{"formula": "ordered MoSe0.25S0.75Te", "case": "Ta_{Mo} center (next to 2 S, 1 Se and 3 Te) in a sheet, 1 in 16", "xc": "DFT-PBEsol", "remark": "doubtful", "CBM depth below vacuum [eV]": 5.62}
{"formula": "ordered Hf0.25Zr0.25Ti0.5O2", "sg": "P1", "xc": "HSE03", "calculated band gap [eV]": 3.83}